the reaction AlCpCl* → AlCl* + (Cp)* on Al-terminated γ-TiAl(110) was studied in harmonic transition-state theory on r²SCAN+rVV10//rev-vdW-DF2 (remark: the same calculation in rev-vdW-DF2 missed its lab check on barriers; the saddle has no imaginary mode on a rigid slab; the slab's lower magnetic state isn't used), where its log10 of the forward rate coefficient in s⁻¹ at 200 °C equals 8.1, its log10 of the forward rate coefficient in s⁻¹ at 300 °C equals 8.9, its log10 of the forward rate coefficient in s⁻¹ at 400 °C equals 9.5 and its log10 of the reverse rate coefficient in s⁻¹ per surface site at 300 °C, for unit coverages of the reacting species equals 10.6.

the gas-phase dissociative ionization e⁻ + AlFBr2 → AlFBr⁺ + Br + 2 e⁻ was studied in CCSD(T)//ωB97X-D3(BJ) (remark: not checked against measurements), where its 0 K thermochemical limit for the reaction equals 12.25 eV.

Within rev-vdW-DF2//r²SCAN+rVV10, the etch reaction NiCl2(s) + en(g) → NiCl2(en)(g) (en = ethylenediamine) of bulk NiCl2 crystal [R-3m] (remark: only r2SCAN+rVV10 has a lab check's verdict) is found to have an overall reaction energy per removed atom of 0.14 eV.

Within r²SCAN-D4//ωB97X-D3(BJ), the gas-phase dissociation OMCTS → C8H23O4Si4 (SMILES [CH2][Si]1(C)O[Si](C)(C)O[Si](C)(C)O[Si](C)(C)O1) + H (parent molecule: octamethylcyclotetrasiloxane) (remark: not checked against measurements) is found to have a bond dissociation energy at 0 K of 4.14 eV.

Within hybrid DFT (HSE06), hydrogen interstitial in a-InGaZnO4 (mean over 3 sites with 3 In around the hydroxyl's O) (remark: a learned potential made the glass; not checked against measurements) is found to have a minimum single-hop proton migration barrier to another O, q = +1 of 0.55 eV.

Within ωB97M-V//ωB97X-D3(BJ), anion dissociation (BFCl⁻ → BCl + F⁻, gas phase) (remark: not checked against measurements) is found to have a dissociation energy D_0 of 3.43 eV.

Ga(Al) in RuAl (ruthenium aluminide) [Pm-3m] was studied in DFT (r2SCAN) (remark: not checked against measurements), where its ΔEf relative to the most stable Ga site (Ru-rich limit set by E_f = 0 for a native defect) equals 0.00 eV, its ΔEf relative to the most stable Ga site (Al-rich limit set by E_f = 0 for a native defect) equals 0.40 eV and its formation energy above that of the most favorable Ga site, for chemical potentials at the middle of their allowed range equals 0.00 eV.

the aqueous cleavage of the In-O bond of In(OH)2(H2O)-OZn(OH)(H2O)2 (a cluster model of an oxide of In, Ga, Zn or Sn, such as IGZO or ITO) by H2O2 (keeping its O-O bond) (3 additional explicit H₂O, etchant at 1 mol L⁻¹, path starting with binding of the new group at the metal center) was studied in LC-ωPBE-D3(BJ)/SMD//B3LYP-D4 (remark: this method missed its lab check; includes the metal's uptake of water; the metal may hold too few waters; forms with a further bridge, which can be much lower, were left out), where its ΔG(separated reactants → reactant complex) at 25 °C equals 0.7 kJ mol⁻¹, its Gibbs energy of activation Δ‡G for TS1 measured from the isolated reactants (formation of the In-O bond, 25 °C) equals 14.0 kJ mol⁻¹, its free energy of intermediate 1 (bond not yet cleaved, new ligand other than water bound to the metal) at 25 °C with respect to the separated reactants equals 6.6 kJ mol⁻¹, its Gibbs energy ΔG of transition state 2 (transfer of hydrogen) relative to the infinitely separated reactants at 25 °C equals 5.7 kJ mol⁻¹, its ΔG(separated reactants → Int2) at 25 °C, with the bond still intact and a new ligand other than water on the metal equals -2.3 kJ mol⁻¹ and its G(TS3, H transfer) − G(isolated reactants) at 25 °C equals 24.0 kJ mol⁻¹.

Ru in place of one Mo atom 1.1 Å below the Si-terminated tetragonal MoSi2(112) surface was studied in rev-vdW-DF2, where its Ru height above the topmost atoms of the clean surface equals -1.30 angstrom, its Ru off-centering distance equals 0.16 angstrom, its nearest Ru–Si separation equals 2.46 angstrom, its Ru Bader charge equals -0.78 e and its maximum relaxation distance of any host atom equals 0.19 angstrom.

gaseous SiMe3(CH2Ph) (name: (benzyl)trimethylsilane) was studied in ωB97M-V without VV10//ωB97X-D3(BJ) (remark: not checked against measurements), where its mean static electronic polarizability volume α′ equals 21.6 Å3.

Within DFT-PBEsol, layer-ordered wurtzite AlN with B on 25% of cation sites, all in every second (0001) cation layer (no applied stress or strain, modeled with an Al36B12N48 cell) (remark: the same calculation in r2SCAN+rVV10 missed its lab check) is found to have an ε∞,⊥ of 4.80 and an ε∞ (E ∥ c) of 4.92.

Within DFT-PBEsol, Te-doped m-Hf0.5Zr0.5O2 (P21/c), 12.5 cat% Te (fully relaxed Hf14Zr14Te4O64 supercell, one special quasi-random structure) (remark: not checked against measurements) is found to have a relative energy with respect to the ferroelectric Pca2_1 phase of -54.9 meV per formula unit.